When SrLa$_2$YCo in P4/mmm, #123 is calculated with r2SCAN, the EFG V$_{zz}$ (Sr) is 0.70 ×10²¹ V/m², the η of the EFG at Sr is 0.00, the modulus of the strontium nuclear quadrupole coupling e²Qq/h is 5.17 MHz, the highest nuclear quadrupole resonance frequency of strontium is 0.861 MHz, the EFG V$_{zz}$ (La) is -3.84 ×10²¹ V/m² and the η of the EFG at La is 0.69.
We ran r²SCAN+rVV10 on CdCl$_2$·H$_2$O in Cmcm, #63 and found that its EFG V$_{zz}$ (Cd) is 9.28 ×10²¹ V/m², its η of the EFG at Cd is 0.47, its EFG V$_{zz}$ (O) is -12.9 ×10²¹ V/m², its η of the EFG at O is 0.78, its modulus of the oxygen nuclear quadrupole coupling e²Qq/h is 7.98 MHz and its highest nuclear quadrupole resonance frequency of oxygen is 2.19 MHz.
When CaPdIn in Pnma, #62 is calculated with r2SCAN, the EFG V$_{zz}$ (Ca) is 1.43 ×10²¹ V/m², the η of the EFG at Ca is 0.04, the modulus of the calcium nuclear quadrupole coupling e²Qq/h is 1.42 MHz, the highest nuclear quadrupole resonance frequency of calcium is 0.303 MHz, the EFG V$_{zz}$ (In) is -8.37 ×10²¹ V/m² and the η of the EFG at In is 0.11.
We ran r2SCAN on EuGaSn in P6$_3$/mmc, #194 and found that its EFG V$_{zz}$ (Ga) is 4.18 ×10²¹ V/m², its η of the EFG at Ga is 0.01, its modulus of the gallium nuclear quadrupole coupling e²Qq/h is 17.3 MHz, its highest nuclear quadrupole resonance frequency of gallium is 8.64 MHz, its EFG V$_{zz}$ (Sn) is -8.74 ×10²¹ V/m² and its η of the EFG at Sn is 0.01.